First-principles data

compound  symmetry  case  method  computed energy band gap [eV]
K2NaTa3O9  P-3m1, #164  -  HISS+SOC  4.3
Sr3CaO4  Pm-3m, #221  uniaxial strain ∥ [001]: +0.5%  mBEEF  4.0